Calculated properties

Calculations on orthorhombic Ba4MgGa3 (Pmm2, No. 25) with r²SCAN yield a ρλ along the worst axis of 69.3 ×10⁻¹⁶ Ω m².

Calculations on orthorhombic CrNi5 (Amm2, No. 38) with r²SCAN yield a ρλ along the worst axis of 13.7 ×10⁻¹⁶ Ω m² and a spin polarization P of the electric current of 6 %.

Calculations on orthorhombic Sr4Ag (Fdd2, No. 43) with r²SCAN yield a ρλ along the worst axis of 44.5 ×10⁻¹⁶ Ω m² and a spin polarization P of the electric current of -16 %.

With r²SCAN, we obtain for tetragonal BaCaAg (I4mm, No. 107) a ρλ along the worst axis of 32.1 ×10⁻¹⁶ Ω m² and a spin polarization P of the electric current of -8 %.

Calculations on orthorhombic Y5Ta2C7 (Cmmm, No. 65) with r²SCAN yield a ρλ along the worst axis of 231 ×10⁻¹⁶ Ω m².

Calculations on triclinic Ba6AgN3 (P-1, No. 2) with r²SCAN+rVV10 yield a ρλ along the worst axis of 420 ×10⁻¹⁶ Ω m².

Calculations on orthorhombic BaCu (Pnma, No. 62) with r²SCAN yield a ρλ along the worst axis of 53.3 ×10⁻¹⁶ Ω m².

With r²SCAN, we obtain for YMn3Ni2 (Amm2) a ρλ along the worst axis of 29.6 ×10⁻¹⁶ Ω m².

With r²SCAN, we obtain for triclinic LaY3Ru (P-1, No. 2) a ρλ along the worst axis of 51.5 ×10⁻¹⁶ Ω m².

Calculations on orthorhombic MoNiAsO (Pmmn, No. 59) with r²SCAN yield a ρλ along the worst axis of 39.7 ×10⁻¹⁶ Ω m².

With r²SCAN, we obtain for tetragonal Sr5AgZn2 (I4/mcm, No. 140) a ρλ along the worst axis of 56.1 ×10⁻¹⁶ Ω m².

With r²SCAN+rVV10, we obtain for monoclinic La6CAs2 (P2_1/c, No. 14) a ρλ along the worst axis of 89.4 ×10⁻¹⁶ Ω m².

With r²SCAN, we obtain for hexagonal Dy3Co11B4 (P6/mmm, No. 191) a ρλ along the worst axis of 22.8 ×10⁻¹⁶ Ω m² and a spin polarization P of the electric current of 41 %.

Calculations on hexagonal FeMoN2 (P6_3/mmc, No. 194) with r²SCAN yield a ρλ along the worst axis of 316 ×10⁻¹⁶ Ω m².

Calculations on BaSr3Ag2 (C2/m) with r²SCAN yield a ρλ along the worst axis of 43.3 ×10⁻¹⁶ Ω m² and a spin polarization P of the electric current of 15 %.

Calculations on Sc3RhN (Cmcm) with r²SCAN yield a ρλ along the worst axis of 67.9 ×10⁻¹⁶ Ω m².